Computed values

Crystal; Case; Method; Remark; Net Ru growth per cycle (400 °C) [atoms/nm²]
thermal atomic layer deposition of Ru on Ru(10-15) from Ru(dmbd)(CO)3 and N2H4, with the metal precursor dosed first; doses: 10 Pa for 2 s then 100 Pa for 10 s, with 5 s purges, dmbd: 2,3-dimethylbutadiene; a mean-field microkinetic model on RPBE//rev-vdW-DF2 (worse than guessing on published processes); "this model missed its lab check; every site acts as a step edge in the model; the precursor already loosens a ligand as it lands; the model has no sink for the precursor's carbon, so any that stays limits growth; self-limited growth"; 0.21